With DFT-r2SCAN, we obtain for the (110) surface of Tl24MgZn7Cl40 [I-4m2] an E_surf of 0.15 J/m2.